First-principles data

Calculations on rhombohedral Sc3Ag3ReSe8 (R-3m) with DFT-HSE06 yield a calculated E_gap of 1.1 eV.